DFT results

HSEsol predicts that TlAgF4 (R-3m) has an E_f of -1.6 eV atom⁻¹.